DFT results

An O atom (bonded to 3 In; 3.39 Å from the defect) at an O vacancy (charge +2; the missing O was bonded to 4 In and 1 Zn; nearest metals In at 2.3 Å, In at 2.3 Å, Zn at 2.4 Å, In at 2.4 Å and In at 2.5 Å) in amorphous oxide of In and Zn in the atomic ratio 2:1 was studied in LAK on r²SCAN geometries (remark: such values missed their lab check; a learned potential made the glass), where its quadrupole coupling C_Q of ¹⁷O equals 3.47 MHz.
Within DFT (r2SCAN), molybdenum interstitial in amorphous MgAl2O4 (charge 0, mean over cells) (remark: a learned potential made the glass; charge or spin leaves the guest in some cells; an electronic state is unsure) is found to have a Bader charge of Mo (at the transition state of migration) of 0.43 e, a net spin moment (at the transition state of migration) of 3 μB, a distance from Mo to its nearest atom (at the transition state of migration) of 1.98 Å and a strain energy of the glass (at the transition state of migration) of 5.09 eV.
the gas-phase reaction W(CH3)4(OH)2 + H2O → W(CH3)3(OH)3 + CH4 was studied in ωB97M-V//ωB97X-D3(BJ) (remark: this method missed its lab check on transition metals' reaction enthalpies), where its reaction enthalpy at 298 K equals -120.5 kJ/mol, its Gibbs energy of reaction at 100 °C and 1 bar equals -117.8 kJ/mol, its Gibbs energy of reaction at 200 °C and 1 bar equals -116.9 kJ/mol, its Gibbs energy of reaction at 300 °C and 1 bar equals -115.8 kJ/mol and its Gibbs energy of reaction at 400 °C and 1 bar equals -114.7 kJ/mol.
a metal-ferroelectric-metal stack of (111)-oriented Pca2_1 Hf0.5Zr0.5O2 and Rh(111) electrodes at zero bias (6 cation planes thick, ordered alloy, fcc Rh strained to fit the film, abrupt single-domain model, polarization counted from cubic fluorite, with 1/2 O removed for each outermost cation at its top interface, polarized away from the top interface) was studied in RPBE on r²SCAN+rVV10 geometries (remark: not checked against measurements; includes any change in the interface's reconstruction), where its energy change from the stoichiometric interface (relative to O2 at 0 K, uncorrected) equals 2.81 eV per O removed.
Within HSE06 on r²SCAN geometries, an O atom (bonded to 1 Ga and 3 Zn; 3.88 Å from the defect) at an O vacancy holding one H (charge +1; as H on metal; the missing O was bonded to 4 Zn; nearest metals Zn at 1.8 Å, Zn at 2.1 Å, Zn at 2.7 Å, Zn at 2.8 Å and Ga at 3.5 Å) in amorphous InGaZnO_x (In/Ga/Zn molar ratio 1/3/6) (remark: such values missed their lab check; a learned potential made the glass) is found to have a quadrupole coupling C_Q of ¹⁷O of 3.05 MHz.
the gas-phase reaction Rh(CH2CHCH2)(CO)2 + CH3SH → Rh(CH3S)(CO)2 + CH3CHCH2 was studied in ωB97M-V//ωB97X-D3(BJ) (remark: this method missed its lab check on activation energies), where its activation enthalpy at 298 K (from separated reactants, singlet path) equals 44.6 kJ/mol.
Within RPBE on rescaled rev-vdW-DF2 geometries, inward hopping of F at the Mo (111) facet (1.9 F atoms/nm², from its most stable site up to 2.15 Å deep to that 2.15 to 4.3 Å deep) (remark: not checked against measurements) is found to have an overall barrier (without zero-point energy) of 0.71 eV.
Within PBE0-D3(BJ)//ωB97X-D3(BJ), the gas-phase ligand exchange Nb(N(CH3)2)5 + SiH2Cl2 → Nb(N(CH3)2)4Cl + SiH2ClN(CH3)2 (remark: not checked against measurements) is found to have an activation enthalpy at 298 K (from separated reactants, singlet path) of 12.6 kJ/mol.
Zr-doped rocksalt Zn0.67Mg0.33O with Zr on 2.08% of cation sites and charge-compensating cation vacancies on 2.08% (stress-free, one quasi-random Zn30Mg16ZrO48 cell) was studied in HSE06 on r²SCAN+rVV10 geometries (remark: this method missed its lab check), where its calculated band gap (counting any defect levels) equals 3.62 eV.
the formation of Al(CH2CHCH2)* and N(CH3)2* from Al(CH2CHCH2)(N(CH3)2)* on the NiAl(100) surface terminated by Al atoms was studied in rev-vdW-DF2, where its Al-N distance in the transition state (breaking bond) equals 2.96 Å, its magnitude of the transition state's imaginary frequency (rigid slab) equals 70 cm-1 and its zero-point correction to the forward barrier equals -0.06 eV.
Within r²SCAN+rVV10 on rev-vdW-DF2 geometries, an ordered monolayer of the alcohol C18H38O (R-OH → RO* + ½ H2, R = octadecyl) on bare Al(111) (4.15 molecules per nm², 2 per cell) (remark: not checked against measurements; a thicker slab binds a little more weakly) is found to have a reaction energy per molecule (from the uncoated surface and the gas, negative if favourable) of -2.57 eV.
initially bare rutile SnO2(110), after replacing 7.0 O per nm² by S (1.29 nm² cell) was studied in r²SCAN+rVV10 (remark: sensitive to the slab's thickness), where its shift of the vacuum level from the unmodified surface (against the potential deep in the slab) equals -0.53 eV.
An In atom (bonded to 4 O; to 5 O without the defect; 2.07 Å from the defect) at an O vacancy with one H 3.2 Å away (charge -1; as H on metal; the missing O was bonded to 2 In, 1 Ga and 1 Zn; the metals nearest to the vacant site are Ga at 1.5 Å, In at 1.9 Å, In at 2.1 Å, Ga at 3.7 Å and In at 3.8 Å) in amorphous InGaZnO_x (In/Ga/Zn molar ratio 4/1/1) was studied in DFT (r2SCAN) (remark: such values missed their lab check, which had only other elements; a learned potential made the glass; it may ionize in a larger cell; metals trap two of the electrons, and in HSE06 such forms are almost never as stable as charge +1; includes a lasting rearrangement of the glass; the sign means little, as η is near 1), where its quadrupole coupling C_Q of ¹¹⁵In equals 342 MHz and its field-gradient asymmetry η equals 0.90.
Within B2GP-PLYP-D3(BJ)//ωB97X-D3(BJ), the gas-phase dissociation S(OH)(OtBu) → S(OtBu) + OH (remark: not checked against measurements) is found to have a bond dissociation energy at 0 K of 2.98 eV.
Within B3LYP-D4/C-PCM, transition state 1 of aqueous Ge-Si bond cleavage in GeH(SiH3)(OH)-SiH3, modelling SiGe, by OH⁻ as the attacking anion with N(CH3)4⁺ as the cation (3 further explicit waters, etchant at 1 mol/L, its parts already together, direct path with no adduct; at this point: Ge-O forms and Ge-Si breaks) is found to have a Ge-Si distance (bond to the leaving group) of 3.615 Å, a magnitude of the imaginary frequency of 44 cm-1, a Ge-O distance (forming bond) of 1.847 Å and an angle between the forming bond and the bond to the leaving group of 163 degrees.
Within DFT (r2SCAN), N on Si's site at the Si core of the 90° Shockley partial in SiC (F-43m) (Burgers vector 1/6⟨112⟩, line along ⟨110⟩, glide plane (111), core structure: glide set, with the double-period reconstruction, one defect per 12.3 Å of line) (remark: not checked against measurements) is found to have a transition level above the bulk valence band (+1/0, at the core) of 0.80 eV, a transition level above the bulk valence band (0/-1, at the core) of 1.65 eV and a transition level above the bulk valence band (+1/0, in the bulk) of 1.35 eV.
Within RPBE//rev-vdW-DF2, the I-elimination step cyclo[CH(SiI2)CHCHCHCH]* → cyclo[CH(SiI)CHCHCHCH]* + I* on a CoSi2(110) slab with Co/Si termination (remark: no saddle, as the path falls straight to the products; the top lies below the separated reactants or products) is found to have an energy of the proposed path's top above the adsorbed reactant of -0.24 eV.
rock-salt MgO with 2 Y in place of Mg and 1 vacant Mg site in a 16 f.u. cell (lowest arrangement found, stress-free, space group C2, pseudocubic axes a ≤ b ≤ c, single domain at 0 K and fixed strain) was studied in DFT (LDA) (remark: the same calculation in r2SCAN+rVV10 missed its lab check; r2SCAN+rVV10 misses the rise in permittivity seen in real (Be,Mg)O films), where its mean static permittivity equals 12.9, its static permittivity along a equals 11.5, its static permittivity along b equals 13.6 and its static permittivity along c equals 13.6.
the reaction Al(Me-amd)(CH3)2* → Al(Me-amd)(CH3)* + CH3* on Al/Cu-terminated θ-CuAl2(101) (Me-amd: N,N'-dimethylacetamidinate) was studied in RPBE//rev-vdW-DF2, where its energy of the transition state relative to the gas-phase reactant equals 0.40 eV.
Within hybrid DFT (HSE06), Ga substituting for Si adjacent to a Li interstitial defect in quartz (SiO2) (P3_221, no. 154) (charge +1, spin 1/2, about C1 symmetry, nucleus: Ga with 4 O at 1.74 to 1.93 Å and 1 Li at 2.63 Å, part of the defect, 1.93 Å from the atom with the most spin) (remark: HSE06, which gave the structure, may spread the hole too far; the isotropic part lacks core polarization) is found to have a principal ⁶⁹Ga hyperfine value (smallest in size) of -57.9 MHz, a principal ⁶⁹Ga hyperfine value (middle in size) of -60.2 MHz and a principal ⁶⁹Ga hyperfine value (largest in size) of -62.8 MHz.
Within DD-PBE0 on HSE06 geometries, a substitutional Au dopant adjacent to a Cr interstitial defect in Si (charge 0, spin 3/2, about C3v symmetry, nucleus: Si with 4 Si at 2.36 Å, 6.07 Å from the atom with the most spin, mean of 6 alike) (remark: may be spin-contaminated; sensitive to the k-mesh) is found to have a net spin on the atom (in its Voronoi cell) of -0.020 electrons.
Zr(cyclo[CCHCHCHCH])CpCl2 adsorbed on Si-terminated ZrSi2(021) (axes c < a < b) was studied in RPBE//rev-vdW-DF2 (remark: the same calculation in rev-vdW-DF2 missed its lab check), where its formation energy (against Zr(s), CH4(g), HCl(g) and H2(g)) equals 8.69 eV.
hydrogen interstitial defect in amorphous In-Ga-Zn oxide of metal composition In:Ga:Zn = 3:1:1 (168-atom sample no. 7) was studied in r²SCAN + transition-state theory (remark: a learned potential made the glass; the activation energy is too high, to judge by measurements), where its log10 of the diffusivity's Arrhenius prefactor in cm²/s (charge +1, 100 to 400 °C) equals -1.1.
Within PBEsol on r²SCAN geometries, an extra Li atom in amorphous Ta50N32O18 (relaxed from the largest voids, mean over sites) (remark: the same calculation in r2SCAN missed its lab check; a learned potential made the glass; the glass settled further at some sites; single hops understate the barrier to diffusion) is found to have a barrier of the easiest single hop of 1.48 eV and a solution energy at the easiest hop's saddle (against bulk Li) of 0.12 eV.